- free-standing α-Al₂O₃(112̄0) thin film (corundum, R3̄c, 6 cation layers), 5 adsorbed H₂O per face per 36 Å² surface unit cell, indices based on a 4.8 × 4.8 × 13.0 Å unit cell: one-shot HSE06 on r2SCAN+rVV10 orbitals and geometries (remark: not checked against measurements) energy with respect to the bulk α phase (corundum, R3̄c) and gas-phase H₂O at 0 K -84.9 meV per cation